{"formula": "orthorhombic MoMnAs2", "sg": "#31", "xc": "r²SCAN+DMFT at 600 K with a fixed double counting, paramagnetic", "energy gap from paramagnetic DMFT [eV]": 0.0, "largest unscreened (instantaneous) local moment along one axis within DMFT [μB]": 3.13, "largest screened local moment along one axis from paramagnetic DMFT [μB]": 2.76}